Computed values

| compound | system | theory | remark | free-surface segregation energy from a substitutional site in bulk Cu (negative if bound) (solute at its most stable site on either fracture surface) [eV] |
|---|---|---|---|---|
| Hf at the Σ3 (112)[1-10] symmetric tilt grain boundary in fcc Cu | one solute atom per 0.63 nm² | r2SCAN | not checked against measurements | -0.24 |